Formula & Symmetry & Method & Remark & Result \\
\hline
Ba2AgP & R-3m & PBEsol & - & hole mass (harmonic mean over directions) 0.970 m_e; shear modulus (Hill average) 12.48 GPa; Young's modulus (Hill average) 31.96 GPa; elastic constant C11 44.20 GPa; elastic constant C12 14.50 GPa \\
Ga$_{2}$Al$_{2}$Te$_{5}$Se & P1, triclinic & r2SCAN & - & hole mass (harmonic mean over directions) 0.486 m_e; highest zone-centre vibration of the computed cell 381.1 cm⁻¹; energy of mixing from GaAlSe3 and GaAlTe3 in the Cc structure 2.832 meV/atom \\
Mg$_{2}$AgAlSe$_{4}$ & I$\bar{4}$2m, tetragonal & PBEsol & doubtful & hole mass (harmonic mean over directions) 0.544 m_e \\
YScGeO$_{5}$ & C2/c, monoclinic & WC & - & hole mass (harmonic mean over directions) 1.081 m_e \\
AgBSeS & Cc, monoclinic & vdW-DF3-opt1 & - & hole mass (harmonic mean over directions) 0.625 m_e; energy of mixing from AgBS2 and AgBSe2 in the C2/c structure 1.596 meV/atom \\
Pb$_{6}$CdSe$_{7}$ & I4/mmm, tetragonal & r²SCAN-L & - & hole mass (harmonic mean over directions) 0.240 m_e \\
La$_{2}$Al$_{2}$Se$_{3}$S & Pm, monoclinic & HISS & - & hole mass (harmonic mean over directions) 0.537 m_e; shear modulus (Hill average) 42.15 GPa; Young's modulus (Hill average) 101.2 GPa; highest zone-centre vibration of the computed cell 369.9 cm⁻¹; Poisson's ratio (Hill average) 0.201; longitudinal speed of sound in a polycrystal 4.608 km/s \\
Al5P4As & I-4m2 & r2SCAN & - & hole mass (harmonic mean over directions) 0.380 m_e; shear modulus (Hill average) 50.74 GPa; Young's modulus (Hill average) 127.7 GPa; elastic constant C11 165.8 GPa; elastic constant C12 33.66 GPa \\